DFT results

compound; space group; case; functional; remark; transition level above valence band (+1/0) [eV]
o-hafnium oxide; Pca2₁, #29; Sr(Hf)-Zr(Hf) complex; PBE0; the host may rearrange around Sr_Hf–Zr_Hf(+1); 1.07